Calculated properties

r²SCAN+rVV10 predicts that K2PbHgI4 in C2/m, #12 has a V/N of 40.3 Å^3/atom.